| Formula | Symmetry | Case | Functional | Remark | Equilibrium E$_a$ for Pd-vacancy-assisted diffusion from the ground-state site, Pd-rich [eV] | Equilibrium E$_a$ for Pd-vacancy-assisted diffusion from the ground-state site, Si-rich [eV] |
|---|---|---|---|---|---|---|
| hexagonal palladium silicide | P$\bar{6}$2m | solute Os atoms, chemical potentials bounded by the elemental phases or spontaneous vacancy formation, competing compounds not considered | RPBE on r2SCAN geometries | the same calculation in r2SCAN missed its lab check | 2.74 | 1.75 |